DFT results

According to WC, Sr3CaPt4Ga2 [C2, #5] (remark: doubtful: it includes the strain energy of another functional's geometry) has an enthalpy of mixing ΔH_mix from the Immm end members Ca2Pt2Ga and Sr2Pt2Ga of 6.602 meV/atom.